Simulation summary

compound  case  method  remark  result
initially bare TiN(100), after 5.6 exchanges per nm² of N for O  one impact of a neutral 25 eV Ar atom, incident along the normal, aimed at a point 0.1 Å from the highest Ti atom, on a line that passes 0.10 Å from Ti 0.2 Å below the top and 1.94 Å from N at the top, slab at 0 K  r2SCAN molecular dynamics  not checked against measurements; one trajectory, not a mean  number of the slab's bonds left broken 0.00
monoclinic hafnia  defect pair of H at an interstitial site and In on the Hf site, charge +1, spin 1/2, about C1 symmetry, nucleus: Hf with 7 O at 2.05 to 2.27 Å, 2.11 Å from the atom with the most spin  r2SCAN on HSE06 geometries  -  net spin on the atom (in its Voronoi cell) -0.008 electrons